compound; symmetry; theory; calculated band gap [eV]
Ir7In; Fm-3m; HSEsol; 0.00
KScO2; P6_3/mmc; DD-RSH-CAM; 7.19
PbSTe; P63mc; rVV10; 0.00
HgZn4Se4Te; Imm2; r2SCAN; 0.67